Simulation summary

the aqueous oxidation of the Si-H bond of SiH2(NH2)-H (a cluster model of hydrogen-rich nitride or polysilazane) by peracetic acid, 3 further explicit waters, etchant at 1 mol/L, multistep oxidation / PBE0-D3(BJ)/SMD//B3LYP-D4 (remark: this method missed its lab check; probably overstates the barrier, as another protonated group would leave first) / overall free-energy barrier ΔG‡ (25 °C, largest climb from the reactants or any earlier minimum): 48.2 kJ mol⁻¹ / log10 of the per-bond transition state theory rate in s⁻¹ at 25 °C in 1 M etchant: 4.3
the reaction AlH3(N(CH3)3)* → AlH3* + N(CH3)3* on Al/Ni-terminated NiAl(110) precovered with 2.4 dmap per nm², 1.64 nm² cell, dmap: 1-dimethylamino-2-propoxide / rev-vdW-DF2 (remark: this method missed its lab check on clean surfaces' barriers; the layer has a lower arrangement that the search missed; the barrier may be far too high, as the path may not begin at the reactant's lowest pose; the clean surface's cell may differ in width; the clean surface's value is doubtful) / ΔETS relative to the clean surface (gas-phase reference for both): 0.27 eV
Sr5Ti4O13:Ca (Ruddlesden-Popper structure, 4 Ca in place of Sr per 2 f.u.), minimum-energy arrangement found, unstressed, SG C2221, Ruddlesden-Popper parent axes a ≤ b, single domain, T = 0 K, fixed strain / LDA (remark: the same calculation in r2SCAN+rVV10 missed its lab check) / relative permittivity εr in the b direction from the D–E chord between ±1 MV/cm: 129 / induced dielectric polarization P_ind (E ∥ b, 1 MV/cm): 11.32 μC/cm2 / stored energy density at 1 MV/cm along the b axis: 4.93 J/cm³
F at the (10-13)[1-210] symmetric tilt grain boundary in hcp Ru, substituting for Ru, 4.5 solute atoms per nm² / PBEsol + Landauer transport (remark: the same calculation in r2SCAN missed its lab check on pure metals' clean boundaries; may not be converged) / impurity-induced excess boundary resistance (resistance × area): 0.338 fΩ m² / specific resistance (resistance × area): 0.658 fΩ m² / mean electron reflectivity: 53.5 % / Landauer–Büttiker conductance per unit area: 0.8134 ×10¹⁵ S/m²
clean (010) face of orthorhombic NiSi (Pnma, shortest axis b), I atom (bonded to Hf, and to Ni and Si of the surface) of intact adsorbed HfI4, surface coverage 0.89 nm⁻² / r²SCAN ΔSCF on r²SCAN+rVV10 geometries (remark: not checked against measurements; the thin slab distorts; the surface is metastable, as it has a lower form; partly dissociated, with a bond stretched by over 18%; at best metastable, as a reacted form is lower) / I 3d5/2 binding energy shift relative to I bonded to Hf in gas-phase HfI4 (work function of the adsorbate-free surface added): -2.30 eV / I 3d5/2 BE shift, initial-state part (adsorbate-free surface WF added, reference: I bonded to Hf in gas-phase HfI4): 0.28 eV / I 3d5/2 BE shift due to final-state effects, referenced to I bound to Hf in HfI4 vapor (WF of the adsorbate-free surface added to the BE): -2.58 eV
the reaction Ni(CH2CHCH2)(Cp)* → Ni(Cp)* + CH2CHCH2* on Ni-terminated δ-Ni2Si(100) (axes b < a < c) precovered with 3.8 Cl per nm², 1.05 nm² cell / harmonic transition-state theory on rev-vdW-DF2 (remark: this method missed its lab check on clean surfaces' barriers; the barrier may be too high, as the path starts above the reactants' lowest state; the layer rearranges into a higher form than its reference, and a lower one may exist; may be too fast, as any rise to the separated fragments isn't counted) / log10 of the reactive uptake coefficient at 300 °C, excluding site blocking by the layer: 0.0
initially bare (110)-oriented GaAs after a surface uptake of 6.7 × 10¹⁴ HBr/cm², surface unit cell of 1.35 nm² / r²SCAN+rVV10 (remark: a rebuilt layer, which a real surface needn't reach) / number of severed backbonds in the slab cell: 6
β-Ga2O3, P replacing O (P_O), O site with 3 Ga ligands, mean bond length 1.91 Å, net spin moment 1 μB when the charge is 0 and 0 μB when it is -1 / HISS (remark: one charge is never the lowest (negative U); the host also self-traps holes; from an extrapolated curve; such barriers missed their lab check, and real ones can be far lower) / classical barrier to hole trapping by the defect in charge state -1, from configuration-coordinate curves: 1.51 eV
OH-terminated α-quartz SiO2(0001) (9.7 geminal silanols/nm²), etch step (*O)2SiF2 + HF(g) + NH3(g) → (*O)SiF3 + *OH + NH3(g) (HF breaking the Si-O back bond, with NH3 as the proton's relay), surface unit cell of 1.44 nm² / ωB97M-V//r²SCAN+rVV10 (remark: not checked against measurements) / total co-adsorption energy of the two molecules in the initial state, negative for binding: -1.34 eV / reaction energy ΔE = E(separated products) − E(separated reactants): -0.02 eV / reaction energy ΔE = E(separated products) − E(separated reactants), best site found: -0.37 eV / reaction energy from the separated reactants to the adsorbed products, before desorption: -0.59 eV
ScAl in Pm-3m, freestanding 1.85-nm-thick (111)-oriented thin film, 19 atomic layers, Al-terminated on both sides, T = 300 K, transport along [1-21] / r²SCAN (remark: not checked against measurements) / ballistic Landauer conductance per unit width at μ − EF = -0.2 eV: 6.22 G₀/nm / ballistic Landauer conductance per unit width at μ − EF = -0.1 eV: 6.16 G₀/nm / ballistic Landauer conductance per unit width at μ − EF = +0.1 eV: 4.50 G₀/nm / ballistic Landauer conductance per unit width at μ − EF = +0.2 eV: 5.45 G₀/nm
AlP (F-43m) with Be on 1.56% of the Al sites (3.8×10²⁰ cm⁻³), periodic array of neutral dopants, at the undoped r2SCAN lattice, no spin-orbit coupling / TASK on r²SCAN geometries (remark: not checked against measurements) / free-hole count per dopant: 1
splitting of surface-bound SiHBr3 into surface-bound SiHBr2 and one bromine adatom on the molybdenum/silicon-terminated (110) face of tetragonal MoSi2 / r²SCAN+rVV10//rev-vdW-DF2 (remark: the same calculation in rev-vdW-DF2 missed its lab check; it probably has a faster way to split; the saddle is mainly another motion than the bond's breaking; further bonds break past the saddle) / transition-state energy relative to the adsorbed reactant: 0.30 eV / transition-state energy referenced to the vapor-phase reactant: -2.01 eV
Si(100)(2×1) with two F atoms per dimer (one on each Si), etch step (*Si)2(*SiF)SiF + F(g) → (*Si)2SiF2 + *SiF• (F• breaking the Si-Si dimer bond; biaxially strained by -2%), 1.14 nm² supercell / HSE06-D3(BJ)//r²SCAN+rVV10 (remark: its k-points omit Γ, so the gap may be too wide) / theoretical pre-reaction bandgap of the thin slab with surface states: 1.87 eV / pre-reaction highest occupied energy level of the slab with respect to vacuum: -6.96 eV / lowest unoccupied level of the slab relative to the vacuum level before reaction: -5.09 eV / theoretical gap between the highest occupied and lowest unoccupied levels of the thin slab with adsorbed products, including surface states: 1.53 eV
In-Ga-O in the amorphous phase (In:Ga at. ratio 1:2), In atom (bonded to 6 O at 2.12 to 2.35 Å), defect-free quenched configuration #4 / r²SCAN with semicore states (remark: such values missed their lab check, which had only other elements; a learned potential made the glass) / ¹¹⁵In quadrupolar coupling constant C_Q: -238 MHz
monoclinic HfO2, Sc–W complex (Sc_Hf–W_Hf), charge 0, spin 1/2, about C1 symmetry, nucleus: Hf with 7 O at 2.04 to 2.23 Å, 3.42 Å from the atom with the most spin / HSE (remark: hardly checked against measurements for such a metal; the isotropic part lacks core polarization) / A_iso(¹⁷⁷Hf): 24.8 MHz / axial part (A∥ − A_iso)/2 of the ¹⁷⁷Hf hyperfine tensor: 0.93 MHz
substitutional chlorine impurity (Cl_O) in low-density (5.53 g cm⁻³) amorphous InGaZnO4, on O site, pre-defect bond distances to Ga/Zn/In = 1.85/1.93/2.14 Å / HSE06 (relaxed in HSE06) (remark: a learned potential made the glass; not checked against measurements; one site in one model; one of its charges may have a lower form; the ion has left its site, so it's more like an interstitial near a neutral vacancy; includes a lasting rearrangement of the glass) / (+1/-1) thermodynamic transition level below the conduction band edge: -0.34 eV
Ge(111), with one Cl on each top Ge atom, after adsorbing 1.6 Cl per nm², reaction Cl(g) → Cl(surface), 1.25 nm² cell / r²SCAN+rVV10 (remark: this method missed its lab check on metals; a rebuilt layer, which a real surface needn't reach) / ΔEr averaged over coverage from 0 to this value: -1.89 eV
Nb4N3 in I4/mmm, Na migration by the vacancy mechanism, on Nb's site, paired with a vacancy of Nb / optB86b-vdW on r²SCAN geometries (remark: not checked against measurements) / Eb(solute–vacancy), with Eb > 0 for attraction: -0.02 eV
the reaction Co(iPr-dad)2* → Co(iPr-dad)* + iPr-dad* on Co/Si-terminated CoSi2(110), iPr-dad: 1,4-diisopropyl-1,4-diazabutadiene / harmonic transition-state theory on RPBE//rev-vdW-DF2 (remark: the reactant is unbound in this method, so this means little) / log10 k_fwd (s⁻¹) at 200 °C: -4.5 / log10 k_fwd (s⁻¹) at 300 °C: -1.7 / log10 k_fwd (s⁻¹) at 400 °C: 0.2
H at an interstitial site near the interface between the MoS2 monolayer and its amorphous Al2O3 overlayer, z = 5.7 Å into a-Al2O3 (z = 0 at interface 2), nearest bonded atoms 1 O at q = +1 and 2 Al at q = -1 / TASK (remark: one site in one model; one charge is only metastable; the same calculation in HSE06 missed its lab check) / defect level (0/-1) above the valence band edge of monolayer MoS2: -0.18 eV
the reaction cyclo[CCHCHCHCH]* → CHCHCHCHC* on Si/Ti-terminated C54-TiSi2(131) (axes a < b < c) / optB88-vdW//rev-vdW-DF2 (remark: not checked against measurements) / ΔE of reaction with adsorbates at infinite separation: 0.48 eV
alpha-Al2O3, N–Cu complex (N_O–Cu_i), charge +2, spin 1, about C1 symmetry, nucleus: Al with 5 O at 1.83 to 1.99 Å and 1 N at 2.03 Å, 3.65 Å from the atom with the most spin / DD-PBE0 on HSE06 geometries (remark: the isotropic part lacks core polarization) / ²⁷Al isotropic hyperfine coupling constant: 5.14 MHz / axial part b of the aluminum-27 hyperfine interaction (A∥ = A_iso + 2b): 1.72 MHz
bimolecular gas-phase exchange SiF4 + SiCl4 → SiClF3 + SiCl3F / transition-state theory with Eckart tunneling on ωB97M-V//ωB97X-D3(BJ) (remark: not checked against measurements) / log10 of the fraction of collisions leading to reaction at 100 °C (high-pressure limit): -28.4 / log10 of the fraction of collisions leading to reaction at 200 °C (high-pressure limit): -23.4 / log10 of the fraction of collisions leading to reaction at 300 °C (high-pressure limit): -20.1 / log10 of the fraction of collisions leading to reaction at 400 °C (high-pressure limit): -17.8
CH2NH2 adsorbed on Pt(111) / rev-vdW-DF2 / d_min(C–Pt), adsorbate C to surface Pt: 2.07 angstrom / d_min(N–Pt), adsorbate N to surface Pt: 2.13 angstrom / intramolecular C–H bond length of the adsorbed species: 1.10 angstrom / intramolecular C–N bond length of the adsorbed species: 1.48 angstrom / intramolecular N–H bond length of the adsorbed species: 1.02 angstrom
HfSiO4 in I4_1/amd, Si–vacancy complex (Si_Hf–V_O), charge -1, spin 1/2, about C1 symmetry, nucleus: O with 2 Si at 1.67 to 1.76 Å and 1 Hf at 2.23 Å, 1.76 Å from the atom with the most spin / DD-PBE0 on HSE06 geometries / ¹⁷O isotropic hyperfine coupling constant: -13.9 MHz / axial component of the ¹⁷O hyperfine tensor, (A∥ − A_iso)/2: -4.99 MHz / CQ(¹⁷O): 4.42 MHz / net spin within the atom's Voronoi cell: 0.026 electrons
ZnO, Ag–Mg complex (Ag_Zn–Mg_Zn), charge +1, spin 1, about C1 symmetry, nucleus: Mg with 4 O at 1.93 to 1.96 Å, part of the defect, 3.35 Å from the atom with the most spin / r²SCAN on HSE06 geometries (remark: the isotropic part lacks core polarization) / isotropic part of the ²⁵Mg hyperfine tensor: 0.41 MHz / ²⁵Mg axial hyperfine parameter b (A∥ = a + 2b): -0.08 MHz
amorphous phase of In-Ga-Zn-O with 3:2:1 cation stoichiometry, O atom (bonded to 1 In, 1 Ga and 2 Zn; 3.09 Å from the defect) at an O vacancy (charge 0; the missing O was bonded to 3 In and 1 Zn; nearest metals In at 1.9 Å, Zn at 1.9 Å, In at 2.1 Å, In at 3.2 Å and Zn at 3.5 Å) / HSE06 on r²SCAN geometries (remark: such values missed their lab check; a learned potential made the glass; it may ionize in a larger cell) / ¹⁷O C_Q: 2.55 MHz
cristobalite-like GeSe2 in I-42d, Cu replacing Ge (Cu_Ge) / DD-RSH-CAM / minimum Cu–Se interatomic distance in charge state -2: 2.44 angstrom / Cu dopant offset from the lattice site at q = -2: 0.01 angstrom
an extra Rh atom in amorphous La2O3, charge +2, Fermi level at mid-gap, mean over cells' lowest sites / r²SCAN+rVV10 on r²SCAN geometries (remark: not checked against measurements; a learned potential made the glass; the glass settled further in some cells) / solution energy relative to bulk Rh: 1.42 eV / E_sol (ref. free Rh atom): -4.36 eV
clean Cu(111), C atom (bonded to 3 H and As; one of 3 alike) of intact adsorbed AsMe3, surface coverage 1.14 nm⁻² / r²SCAN on r²SCAN+rVV10 geometries (remark: the hole is probably overscreened in this small cell) / final-state partial charge on C from Bader analysis, including the charge of the core hole: -1.22 e / increase in the adsorbate's Bader electron population with the core hole (an overestimate of the charge transfer): 0.49
ordered Mg0.5Zn0.5O in Pmc2_1, Li replacing Zn (Li_Zn), chemically ordered alloy / r²SCAN with HSE06 band edges + a polaron self-interaction correction (remark: the host's gap may be too narrow; this method missed its lab check) / (0/-1) thermodynamic transition level above the valence band edge: 1.17 eV / (0/-1) thermodynamic transition level below the conduction band edge: 2.70 eV
gas-phase dissociation Mn(OH)(acac) → Mn(acac) + OH, acac: acetylacetonato / r²SCAN-D4//ωB97X-D3(BJ) (remark: not checked against measurements) / D_0: 4.23 eV